Simulation summary

PBE0-D3(BJ)//ωB97X-D3(BJ) run on gaseous SiH(NHMe), name: hydrido(methylamido)silicon (remark: not checked against measurements; more diffuse functions might bind the anion more; the ion is at best metastable) finished: AEA = 0.09 eV, first VDE of the corresponding monoanion = 0.32 eV
r2SCAN meta-GGA run on wz-ZnO alloyed with Se at an anion fraction of 8.33%, σ = 0, Zn48O44Se4 supercell, monodomain (remark: not checked against measurements) finished: piezoelectric stress constant e33 = 1.20 C/m², piezoelectric stress constant e31 = -0.56 C/m², piezoelectric stress constant e15 = -0.46 C/m², effective piezoelectric stress coefficient e31,f of a clamped film = -1.13 C/m²
RPBE//rev-vdW-DF2 run on Ru–O bond cleavage in adsorbed RuO on Ru(10-15), leaving Ru* and O* finished: forward barrier E_a,fwd, referenced to the adsorbed reactant = 0.81 eV
transition-state theory on optB88-vdW//r²SCAN+rVV10 run on OH-terminated amorphous TiO2 (4.1 OH nm⁻²), MoO2Cl2 adsorbed on a full inhibitor layer of ethanol (bound by EtOH + OH* → C2H5O* + H2O; 4.1 per nm²), 1.46 nm² of surface per supercell (remark: not checked against measurements; one patch of a glass that a learned potential made; with estimated vibrations) finished: Arrhenius activation energy of molecular desorption at 400 °C = 1.06 eV, log10(k_des/s⁻¹) for molecular desorption at 250 °C = 7.7, log10(k_des/s⁻¹) for molecular desorption at 400 °C = 10.0, log10(k_des/s⁻¹) for molecular desorption at 550 °C = 11.4
DFT-LDA run on Be-substituted rocksalt MgO (1 Be_Mg per 16-f.u. cell), (111) film at -1% biaxial strain, space group Cm, pseudocubic axes a ≤ b ≤ c (remark: not checked against measurements; includes local shifts around the defects) finished: average a-axis polar displacement of magnesium atoms = 0.015 Å, mean polar displacement Δ_Mg along b = 0.015 Å, c component of the average Mg polar displacement = 0.015 Å, ionic polarisation using formal charges = 10.1 μC/cm²
harmonic transition-state theory on rev-vdW-DF2 run on the reaction NbI* + H* → Nb* + HI* on Si-terminated NbSi2(10-12) (remark: this method missed its lab check on barriers) finished: log10 of the forward rate constant in s⁻¹ at 200 °C, per site at unit coverages = -13.1, log10 of the forward rate constant in s⁻¹ at 300 °C, per site at unit coverages = -8.5, log10 of the forward rate constant in s⁻¹ at 400 °C, per site at unit coverages = -5.2
transition-state theory on optB88-vdW//r²SCAN+rVV10 run on OH-terminated amorphous Ta2O5 (4.7 OH nm⁻²), reaction O-H* + Ru(EtCp)2 → O-Ru(EtCp)* + EtCpH (Ru(EtCp)2 = bis(ethylcyclopentadienyl)ruthenium), 1.27 nm² surface unit cell, gas-phase pressure of 10 Pa (remark: r2SCAN+rVV10 missed its lab check on sticking probabilities; one patch of a glass that a learned potential made; the slab has a lower form) finished: Arrhenius activation energy for reaction from the adsorbed state (250 °C) = 1.36 eV, log10 of the forward rate constant from the adsorbed state (s⁻¹) at 250 °C = -1.6, log10 of the reverse rate constant in s⁻¹ at 250 °C = 11.0, log10 of the reaction probability per surface collision at 250 °C = -5.8
rev-vdW-DF2 run on CH3C(N)NCH2O(ads) → CH3C(N)NCHO(ads) + H(ads) on the Cu(111) surface (remark: not checked against measurements) finished: surface reaction energy ΔE, each adsorbate in its own cell = -0.37 eV
transition-state theory on r²SCAN+rVV10 run on amorphous Y2Si2O7, reaction Si-O + H2O → Si-OH + H-O of one molecule with one Si-O bond, at one 1.66 Å bond picked as typical, with the attacked Si bonded to 4 O, and the leaving O to 1 Si and 2 Y at angles of 99° and 126° to the bond (remark: not checked against measurements; a learned potential made the glass; other bonds change too; the search is unsure in glasses with a metal; rough, as the saddle's unstable mode wasn't resolved; a higher saddle may lie on the way; no tunnelling or back reaction) finished: reaction rate per bond at 400 °C in equilibrium with a gas reservoir at 1 bar (log10 of the value in s⁻¹) = -5.2, reaction rate per bond at 900 °C in equilibrium with a gas reservoir at 1 bar (log10 of the value in s⁻¹) = -1.0
optB88-vdW//rev-vdW-DF2 run on the reaction NH3* + Cl* → NH2* + HCl* on Si-terminated C54-TiSi2(111) (remark: the same calculation in rev-vdW-DF2 missed its lab check) finished: activation energy E_a (reference: reactants adsorbed separately) = 0.97 eV
DD-RSH-CAM run on monoclinic ZrO2 (P21/c), interstitial Ta finished: d_min(Ta–O), q = +5 = 1.88 Å, d_min(Ta–O), q = +4 = 1.94 Å, d_min(Ta–O), q = +2 = 2.08 Å, d_min(Ta–O), q = +1 = 2.11 Å
one-shot HSE06 on r²SCAN+rVV10 orbitals and geometries run on unsupported (111) nanosheet comprising 5 cationic layers of orthorhombic Pca21-HfO2, ε_biaxial = -3%, bare slab, polar axis ∥ [001], +/− faces defined by as-cut P (remark: not checked against measurements; the film left that phase as it relaxed, and what it became depends on the search; the k-mesh can miss a band edge) finished: ionization energy I at the face with positive polarization charge = 8.22 eV, VBM depth below the vacuum level of the negative polar face = 8.23 eV, E_ea (positively polarised face) = 2.17 eV, E_ea (negatively polarised face) = 2.18 eV, computed bandgap (counting any surface states) = 6.05 eV
ωB97M-V/SMD//B3LYP-D4 with 12 explicit outer waters run on [Ru(CH3N5)(OH)2(H2O)3]+ in water, octahedral, doublet, ligand bound by 1 ring N, protonated at ring N; ligand, in any protonation state: 5-aminotetrazolate finished: combined IAO charge of all outer-sphere H2O molecules = 0.25 e
r²SCAN-D4//PBE0-D3(BJ) run on gas-phase reaction ZrCp2Me2 + H2O → ZrCp2Me(OH) + CH4 (remark: not checked against measurements) finished: ΔH_298K for the reaction = -162.4 kJ mol⁻¹
harmonic transition-state theory on rev-vdW-DF2 run on reaction Mo(CH2CHCH2)Cp(CO)2* → Mo(CH2CHCH)Cp(CO)2* + H* on Mo(110) precovered with 2.9 CH2CHCH2 per nm², slab area 1.75 × 10⁻¹⁴ cm² per cell (remark: this method missed its lab check on clean surfaces' barriers; the layer rearranges into a higher form than its reference, and a lower one may exist; an adsorbed state may be short-lived; the search may have missed a lower arrangement of the layer; only an estimate, as no saddle converged; may be too fast, as any rise to the separated fragments isn't counted) finished: log10 k_f(200 °C) in s⁻¹ = 11.5, log10 k_f(300 °C) in s⁻¹ = 11.8, log10 k_f(400 °C) in s⁻¹ = 11.9
r2SCAN meta-GGA run on interstitial H near the interface of HfO2/SiO2 on Si0.75Ge0.25(001) strained to Si, 6.6 Å into the Si0.75Ge0.25 from interface 4, the lower (001) face of Si0.75Ge0.25 against SiO2, bonded to 2 Si at charge +1, bonded to 1 Si at charge -1 (remark: one site in one model; a metastable level in HSE06; the same calculation in HSE06 missed its lab check) finished: energy of the +1/0 transition level relative to the valence-band edge of Si0.75Ge0.25 = 0.42 eV, energy of the 0/-1 transition level relative to the valence-band edge of Si0.75Ge0.25 = 0.17 eV
DLPNO-CCSD(T)/CBS//B3LYP-D4 plus ωB97M-V/SMD solvation run on aqueous cleavage of the Si-O bond of SiF3-OH by OH⁻, 1 M etchant, 3 more waters treated explicitly, associative channel (remark: this method missed its lab check) finished: ΔG‡(25 °C, largest rise from reactants or any earlier minimum) = 80.3 kJ mol⁻¹, base-10 logarithm of the per-bond Eyring rate in s⁻¹ at 25 °C and an etchant concentration of 1 mol L⁻¹ = -1.3
rev-vdW-DF2 run on parallel heterobilayer of ZrSe2 on GaSe with AbbA BcA stacking, site order bottom to top, uppercase = anion, coherently strained layers (remark: not checked against measurements) finished: valence band edge referenced to the upper vacuum level = -5.786 eV, E_CBM w.r.t. the vacuum above the top surface = -5.356 eV
RPBE//rev-vdW-DF2 run on Al(N(CH3)2)3 adsorbed on Al-terminated Al3Ti(110) (remark: the same calculation in rev-vdW-DF2 missed its lab check) finished: adsorbate binding energy (negative = attractive) = -0.92 eV, ΔE_f [Al(s), CH4(g), NH3(g), H2(g) reference] = 5.53 eV
RPBE//rev-vdW-DF2 run on reaction AlH3(N(CH3)3)* → AlH2(N(CH3)3)* + H* on Al/Sc-terminated Al3Sc(111) precovered with 10.3 Sc per nm², slab area 1.16 × 10⁻¹⁴ cm² per cell (remark: it may split as it lands; the saddle has no imaginary mode on a rigid slab) finished: forward barrier E_a,fwd, referenced to the adsorbed reactant = 0.10 eV
HSE06 hybrid DFT run on vacancy-compensated Bi-doped Pca2₁ HfO2, Bi on 12.5% of cation sites and vacancies on 3.12% of O sites, σ = 0, single SQS configuration, Hf28Bi4O62 (remark: not checked against measurements) finished: mean high-frequency relative permittivity = 4.57
transition-state theory on rev-vdW-DF2//r²SCAN+rVV10 run on methylated amorphous SiO2 (a model of SiOCH), with 2.8 Si-CH3 and 1.4 OH per nm², reaction [C2H3O2]* + Ru(C6H6)(chd) → [C2H3O2]Ru(C6H6)* + chd (Ru(C6H6)(chd) = (benzene)(1,3-cyclohexadiene)ruthenium) at a full inhibitor layer of acetic acid (bound by AcOH + OH* → C2H3O2* + H2O; 0.7 per nm²), 1.45 nm² cell, gas at 10 Pa (remark: not checked against measurements; from a constrained structure, not a true saddle; one patch of a glass that a learned potential made; the products lie above the transition state; the slab may have a lower form; with estimated vibrations) finished: log10 of the forward rate constant from the adsorbed state (s⁻¹) at 250 °C = -17.8
r²SCAN+rVV10 run on perovskite SrTiO3 with 1 Ba for Sr in 4 formula units, (001) film at +2% biaxial strain, space group Pmm2 (remark: not checked against measurements; functionals give different space groups; for one orientation of the dopants) finished: maximum atomic displacement of O relative to its ideal position = 0.05 Å
r²SCAN ΔSCF on r²SCAN+rVV10 geometries run on Si(100)-(2×1), with one OH and one H on each dimer, and every OH on the same side of the row, C atom (in C3H7O; bonded to H, O and 2 C) of reacted acetone (turned into C3H7O (with H from the slab, on Si)), coverage 0.85 per nm² (remark: not checked against measurements; other products may be lower) finished: core-level C 1s binding-energy shift (relative to C bonded to O and 2 C in gaseous acetone) = -3.06 eV, initial-state part of the C 1s shift (relative to C bonded to O and 2 C in gaseous acetone) = -0.89 eV, final-state (screening) part of the C 1s shift (relative to C bonded to O and 2 C in gaseous acetone) = -2.17 eV
r2SCAN meta-GGA run on amorphous form of InGaZnO4, O atom (bonded to 1 In, 1 Ga and 1 Zn; to 1 In, 1 Ga and 2 Zn without the defect; 2.57 Å from the defect) at an O vacancy (charge +2; the missing O was bonded to 1 In, 1 Ga and 1 Zn; nearest metals In at 2.1 Å, Zn at 2.2 Å, Ga at 2.4 Å, Zn at 2.9 Å and Zn at 3.0 Å) (remark: such values missed their lab check; a learned potential made the glass) finished: ¹⁷O quadrupolar coupling constant C_Q = 2.26 MHz, η (EFG) = 0.68
HSE06 on r²SCAN geometries run on amorphous In-Ga-Zn oxide (In:Ga:Zn = 1:3:6), O atom (bonded to 1 Ga and 3 Zn; 2.63 Å from the defect) at interstitial H (charge -1; as H on metal; nearest metals Ga at 1.6 Å, Zn at 2.1 Å, In at 2.7 Å, Zn at 3.2 Å and Ga at 3.3 Å) (remark: such values missed their lab check; a learned potential made the glass; usually not the lowest form at this charge; includes a lasting rearrangement of the glass; the sign means little, as η is near 1) finished: ¹⁷O quadrupolar coupling constant C_Q = 2.59 MHz
r²SCAN+rVV10 run on antipolar orthorhombic (Pbca) ZrO2 with La on 12.5% of the cation sites and compensating vacancies on 3.12% of the O sites, with the dopants filling adjacent cation planes in turn, normal to the polar phase's c axis, stress-free, Zr28La4O62 cell (remark: the antipolar phase is strongly distorted) finished: cell volume per cation = 34.93 Å³
r²SCAN+rVV10//rev-vdW-DF2 run on the reaction Co(CO)3(NO)* → Co(CO)2(NO)* + CO* on Al/Co-terminated CoAl(110) (remark: this method puts whole depositions too far uphill; the slab's lower magnetic state isn't used) finished: surface reaction energy ΔE, each adsorbate in its own cell = -1.58 eV
GGA-PBEsol run on hexagonal SrPtAs (P6_3/mmc), r2SCAN lattice parameters and atomic positions finished: Sharvin conductance per unit area through the (0001) plane = 0.177 ×10¹⁵ S/m², Sharvin conductance per unit area through the (10-10) plane = 0.603 ×10¹⁵ S/m², Sharvin conductance per unit area through the (11-20) plane = 0.627 ×10¹⁵ S/m², Sharvin conductance per unit area through the (10-11) plane = 0.566 ×10¹⁵ S/m²
binary-encounter-Bethe (BEB) theory on Hartree-Fock orbitals with an ωB97M-V threshold run on gaseous Mg(SH), name: (sulfanyl)magnesium (remark: not checked against measurements) finished: total cross section for ionization by electron impact at 50 eV = 8.17 Å², total cross section for ionization by electron impact at 70 eV = 7.80 Å², total cross section for ionization by electron impact at 100 eV = 6.97 Å², total cross section for ionization by electron impact at 200 eV = 4.92 Å², total cross section for ionization by electron impact at 500 eV = 2.64 Å², total cross section for ionization by electron impact at 1000 eV = 1.54 Å²
r²SCAN+rVV10 run on ZrO2:Ce (6.25 cat%) in the monoclinic P21/c phase, +3% biaxial strain relative to the polar phase's (001) plane, lowest-energy orientation for this phase, one Zr30Ce2O64 SQS cell finished: cell angle beta = 99.3 deg, cell volume per cation = 36.18 Å³, mean in-plane stress (tensile positive) = 3.8 GPa
ωB97M-V without VV10//ωB97X-D3(BJ) run on gaseous Et2S2, name: diethyl disulfide (remark: not checked against measurements) finished: electronic contribution to the mean static polarizability = 14.2 Å³